Calculated properties

[rMS-RPBEl] W8Pt [I4/mmm, #139]: density of states within about 0.2 eV of the Fermi energy = 0.770 states/eV per atom